Computed values

When C4H6N4O3S2 (P-1, No. 2) (-1.5% biaxial strain in the (100) plane, other dimensions held) is calculated with r²SCAN+D4 (remark: doubtful), the harmonic average of the effective mass of holes over crystal directions is 5.581 m0.